DFT results

a single Fe adatom on monolayer MoS2 was studied in r²SCAN+rVV10, where its shortest interatomic distance to S at the top of the lowest hopping barrier equals 2.09 angstrom, its transition-state height above the clean surface's topmost atom, for the lowest-barrier hop equals 1.17 angstrom, its Bader charge at the transition state for the most favourable hop equals 0.72 e and its absolute Hirshfeld spin moment of the adatom at the saddle point of the easiest hop equals 2.52 μ_B.